DFT results

crystal & case & functional & remark & result \\
\hline
short-circuited Pt(110)/Pca2_1-Hf0.5Zr0.5O2(001)/Pt(110) heterostructure & 8 cation planes thick, ordered alloy, fcc Pt strained to fit the film, abrupt single-domain model, polarization counted from cubic fluorite, polarized from bottom to top, with one O moved from the film's outermost layer into the electrode at the top interface, one per 79 Å², neutral cell, planes counted from the interface that the polarization points away from & r²SCAN+rVV10 & not checked against measurements; the electrode is strained by up to 5.7%; an electrode reconstructed; the defect is spread over several sites & out-of-plane polar offset Δz(cation–anion) at cation plane 2 0.31 angstrom; out-of-plane polar offset Δz(cation–anion) at cation plane 3 0.32 angstrom; out-of-plane polar offset Δz(cation–anion) at cation plane 4 0.32 angstrom; out-of-plane polar offset Δz(cation–anion) at cation plane 5 0.32 angstrom; out-of-plane polar offset Δz(cation–anion) at cation plane 6 0.33 angstrom; out-of-plane polar offset Δz(cation–anion) at cation plane 7 0.34 angstrom \\
short-circuited W(110)/Pca2_1-Hf0.5Zr0.5O2(001)/W(110) heterostructure & 8 cation planes thick, ordered alloy, bcc W strained to fit the film, abrupt single-domain model, polarization counted from cubic fluorite, with Al in place of all the outermost cations and 1/2 O removed for each outermost cation at its top interface, polarized toward the top interface, planes counted from the interface that the polarization points away from & r²SCAN+rVV10 & not checked against measurements & out-of-plane polar offset Δz(cation–anion) at cation plane 2 0.28 angstrom; out-of-plane polar offset Δz(cation–anion) at cation plane 3 0.29 angstrom; out-of-plane polar offset Δz(cation–anion) at cation plane 4 0.29 angstrom; out-of-plane polar offset Δz(cation–anion) at cation plane 5 0.30 angstrom; out-of-plane polar offset Δz(cation–anion) at cation plane 6 0.30 angstrom; out-of-plane polar offset Δz(cation–anion) at cation plane 7 0.31 angstrom \\
short-circuited Ru(0001)/Pca2_1-Hf0.5Zr0.5O2(111)/Ru(0001) heterostructure & 6 cation planes thick, ordered alloy, hcp Ru strained to fit the film, abrupt single-domain model, polarization counted from cubic fluorite, with Al in place of all the outermost cations and 1/2 O removed for each outermost cation at its top interface, polarized away from the top interface, planes counted from the interface that the polarization points away from & r²SCAN+rVV10 & not checked against measurements & out-of-plane polar offset Δz(cation–anion) at cation plane 2 0.18 angstrom; out-of-plane polar offset Δz(cation–anion) at cation plane 3 0.18 angstrom; out-of-plane polar offset Δz(cation–anion) at cation plane 4 0.18 angstrom; out-of-plane polar offset Δz(cation–anion) at cation plane 5 0.17 angstrom; out-of-plane polar offset Δz(cation–anion) at cation plane 6 0.22 angstrom \\
short-circuited Al(111)/Pca2_1-Hf0.5Zr0.5O2(001)/Al(111) heterostructure & 8 cation planes thick, ordered alloy, fcc Al strained to fit the film, abrupt single-domain model, polarization counted from cubic fluorite, planes counted from the interface that the polarization points away from & r²SCAN+rVV10 & not checked against measurements; the electrode is strained by up to 6.9% & out-of-plane polar offset Δz(cation–anion) at cation plane 2 0.29 angstrom; out-of-plane polar offset Δz(cation–anion) at cation plane 3 0.30 angstrom; out-of-plane polar offset Δz(cation–anion) at cation plane 4 0.30 angstrom; out-of-plane polar offset Δz(cation–anion) at cation plane 5 0.30 angstrom; out-of-plane polar offset Δz(cation–anion) at cation plane 6 0.31 angstrom; out-of-plane polar offset Δz(cation–anion) at cation plane 7 0.31 angstrom \\
short-circuited Mo(110)/Pca2_1-Hf0.5Zr0.5O2(001)/Mo(110) heterostructure & 8 cation planes thick, ordered alloy, bcc Mo strained to fit the film, abrupt single-domain model, polarization counted from cubic fluorite, polarized from bottom to top, with one O vacancy in the outermost layer at the top interface, one per 79 Å², neutral cell, planes counted from the interface that the polarization points away from & r²SCAN+rVV10 & not checked against measurements & out-of-plane polar offset Δz(cation–anion) at cation plane 2 0.27 angstrom; out-of-plane polar offset Δz(cation–anion) at cation plane 3 0.29 angstrom; out-of-plane polar offset Δz(cation–anion) at cation plane 4 0.29 angstrom; out-of-plane polar offset Δz(cation–anion) at cation plane 5 0.29 angstrom; out-of-plane polar offset Δz(cation–anion) at cation plane 6 0.30 angstrom; out-of-plane polar offset Δz(cation–anion) at cation plane 7 0.30 angstrom \\
polar o-phase (Pca21) Hf0.5Zr0.5O2(001) with CoAl(110) top and bottom contacts shorted together & 8 cation planes thick, ordered alloy, CsCl-type CoAl strained to fit the film, abrupt single-domain model, polarization counted from cubic fluorite, polarized from bottom to top, with one O moved from the film's outermost layer into the electrode at the bottom interface, one per 79 Å², neutral cell, planes counted from the interface that the polarization points away from & r²SCAN+rVV10 & not checked against measurements; the electrode is strained by up to 6.9% & out-of-plane polar offset Δz(cation–anion) at cation plane 2 0.33 angstrom; out-of-plane polar offset Δz(cation–anion) at cation plane 3 0.34 angstrom; out-of-plane polar offset Δz(cation–anion) at cation plane 4 0.34 angstrom; out-of-plane polar offset Δz(cation–anion) at cation plane 5 0.34 angstrom; out-of-plane polar offset Δz(cation–anion) at cation plane 6 0.35 angstrom; out-of-plane polar offset Δz(cation–anion) at cation plane 7 0.37 angstrom \\
shorted FeCAP made of (001)-oriented Pca21 Hf0.5Zr0.5O2 and (0001)-oriented, molybdenum-terminated MoN electrodes & 8 cation planes thick, ordered alloy, NiAs-type MoN strained to fit the film, abrupt single-domain model, polarization counted from cubic fluorite, planes counted from the interface that the polarization points away from & r²SCAN+rVV10 & not checked against measurements; the electrode is strained by up to 8.1% & out-of-plane polar offset Δz(cation–anion) at cation plane 2 0.32 angstrom; out-of-plane polar offset Δz(cation–anion) at cation plane 3 0.33 angstrom; out-of-plane polar offset Δz(cation–anion) at cation plane 4 0.33 angstrom; out-of-plane polar offset Δz(cation–anion) at cation plane 5 0.33 angstrom; out-of-plane polar offset Δz(cation–anion) at cation plane 6 0.34 angstrom; out-of-plane polar offset Δz(cation–anion) at cation plane 7 0.33 angstrom \\
polar o-phase (Pca21) Hf0.5Zr0.5O2(001) with VN(110) top and bottom contacts shorted together & 8 cation planes thick, ordered alloy, rock-salt VN strained to fit the film, single domain, polarization counted from cubic fluorite, planes counted from the interface that the polarization points away from & r²SCAN+rVV10 & not checked against measurements; the electrode is strained by up to 6.4%; an electrode reconstructed; an interface reacted & out-of-plane polar offset Δz(cation–anion) at cation plane 2 0.26 angstrom; out-of-plane polar offset Δz(cation–anion) at cation plane 3 0.28 angstrom; out-of-plane polar offset Δz(cation–anion) at cation plane 4 0.28 angstrom; out-of-plane polar offset Δz(cation–anion) at cation plane 5 0.28 angstrom; out-of-plane polar offset Δz(cation–anion) at cation plane 6 0.28 angstrom; out-of-plane polar offset Δz(cation–anion) at cation plane 7 0.28 angstrom \\
a shorted capacitor of polar (Pca21) Hf0.5Zr0.5O2 (001) between Ta-ended TaN(111) electrodes & 8 cation planes thick, ordered alloy, rock-salt TaN strained to fit the film, abrupt single-domain model, polarization counted from cubic fluorite, polarized from bottom to top, with one O vacancy in the outermost layer at the bottom interface, one per 79 Å², neutral cell, planes counted from the interface that the polarization points away from & r²SCAN+rVV10 & not checked against measurements; an electrode reconstructed & out-of-plane polar offset Δz(cation–anion) at cation plane 2 0.31 angstrom; out-of-plane polar offset Δz(cation–anion) at cation plane 3 0.32 angstrom; out-of-plane polar offset Δz(cation–anion) at cation plane 4 0.33 angstrom; out-of-plane polar offset Δz(cation–anion) at cation plane 5 0.33 angstrom; out-of-plane polar offset Δz(cation–anion) at cation plane 6 0.33 angstrom; out-of-plane polar offset Δz(cation–anion) at cation plane 7 0.33 angstrom \\
polar o-phase (Pca21) HfO2(001) with IrAl(110) top and bottom contacts shorted together & 8 cation planes thick, CsCl-type IrAl strained to fit the film, abrupt single-domain model, polarization counted from cubic fluorite, planes counted from the interface that the polarization points away from & r²SCAN+rVV10 & not checked against measurements & out-of-plane polar offset Δz(cation–anion) at cation plane 2 0.28 angstrom; out-of-plane polar offset Δz(cation–anion) at cation plane 3 0.29 angstrom; out-of-plane polar offset Δz(cation–anion) at cation plane 4 0.30 angstrom; out-of-plane polar offset Δz(cation–anion) at cation plane 5 0.30 angstrom; out-of-plane polar offset Δz(cation–anion) at cation plane 6 0.31 angstrom; out-of-plane polar offset Δz(cation–anion) at cation plane 7 0.32 angstrom \\
short-circuited Ir(111)/Pca2_1-ZrO2(001)/Ir(111) heterostructure & 8 cation planes thick, fcc Ir strained to fit the film, abrupt single-domain model, polarization counted from cubic fluorite, planes counted from the interface that the polarization points away from & r²SCAN+rVV10 & not checked against measurements; the electrode is strained by up to 6.2% & out-of-plane polar offset Δz(cation–anion) at cation plane 2 0.26 angstrom; out-of-plane polar offset Δz(cation–anion) at cation plane 3 0.28 angstrom; out-of-plane polar offset Δz(cation–anion) at cation plane 4 0.28 angstrom; out-of-plane polar offset Δz(cation–anion) at cation plane 5 0.29 angstrom; out-of-plane polar offset Δz(cation–anion) at cation plane 6 0.30 angstrom; out-of-plane polar offset Δz(cation–anion) at cation plane 7 0.31 angstrom \\
short-circuited MoSi2(001)/Hf0.5Zr0.5O2(001)/MoSi2(001) capacitor with a ferroelectric Pca2_1 film and Si-terminated electrodes & 8 cation planes thick, ordered alloy, tetragonal MoSi2 strained to fit the film, abrupt single-domain model, polarization counted from cubic fluorite, planes counted from the interface that the polarization points away from & r²SCAN+rVV10 & not checked against measurements & out-of-plane polar offset Δz(cation–anion) at cation plane 2 0.32 angstrom; out-of-plane polar offset Δz(cation–anion) at cation plane 3 0.33 angstrom; out-of-plane polar offset Δz(cation–anion) at cation plane 4 0.33 angstrom; out-of-plane polar offset Δz(cation–anion) at cation plane 5 0.33 angstrom; out-of-plane polar offset Δz(cation–anion) at cation plane 6 0.34 angstrom; out-of-plane polar offset Δz(cation–anion) at cation plane 7 0.35 angstrom \\
a shorted capacitor of polar (Pca21) ZrO2 (001) between Ni-ended NiSi2(001) electrodes & 8 cation planes thick, fluorite-type NiSi2 strained to fit the film, abrupt single-domain model, polarization counted from cubic fluorite, planes counted from the interface that the polarization points away from & r²SCAN+rVV10 & not checked against measurements; the electrode is strained by up to 5.8% & out-of-plane polar offset Δz(cation–anion) at cation plane 2 0.31 angstrom; out-of-plane polar offset Δz(cation–anion) at cation plane 3 0.32 angstrom; out-of-plane polar offset Δz(cation–anion) at cation plane 4 0.32 angstrom; out-of-plane polar offset Δz(cation–anion) at cation plane 5 0.32 angstrom; out-of-plane polar offset Δz(cation–anion) at cation plane 6 0.33 angstrom; out-of-plane polar offset Δz(cation–anion) at cation plane 7 0.36 angstrom \\
shorted FeCAP made of (001)-oriented Pca21 HfO2 and (111)-oriented, zirconium-terminated ZrN electrodes & 8 cation planes thick, rock-salt ZrN strained to fit the film, abrupt single-domain model, polarization counted from cubic fluorite, planes counted from the interface that the polarization points away from & r²SCAN+rVV10 & not checked against measurements; the electrode is strained by up to 6.9% & out-of-plane polar offset Δz(cation–anion) at cation plane 2 0.25 angstrom; out-of-plane polar offset Δz(cation–anion) at cation plane 3 0.26 angstrom; out-of-plane polar offset Δz(cation–anion) at cation plane 4 0.27 angstrom; out-of-plane polar offset Δz(cation–anion) at cation plane 5 0.27 angstrom; out-of-plane polar offset Δz(cation–anion) at cation plane 6 0.26 angstrom; out-of-plane polar offset Δz(cation–anion) at cation plane 7 0.26 angstrom \\
shorted FeCAP made of (001)-oriented Pca21 HfO2 and (111)-oriented, vanadium-terminated VN electrodes & 8 cation planes thick, rock-salt VN strained to fit the film, abrupt single-domain model, polarization counted from cubic fluorite, planes counted from the interface that the polarization points away from & r²SCAN+rVV10 & not checked against measurements & out-of-plane polar offset Δz(cation–anion) at cation plane 2 0.29 angstrom; out-of-plane polar offset Δz(cation–anion) at cation plane 3 0.30 angstrom; out-of-plane polar offset Δz(cation–anion) at cation plane 4 0.31 angstrom; out-of-plane polar offset Δz(cation–anion) at cation plane 5 0.31 angstrom; out-of-plane polar offset Δz(cation–anion) at cation plane 6 0.31 angstrom; out-of-plane polar offset Δz(cation–anion) at cation plane 7 0.31 angstrom \\